Formula; Space group; Theory; Mean electron mass [electron masses]
LiAgSc2Se4; I-4; PBEsol; 1.06
Os2Sb2TeS; P-1; r²SCAN; 0.51
ZnSnSiO5; C2/c; LDA; 0.34
In2Te4S; C2/m; r²SCAN+D3(BJ); 0.19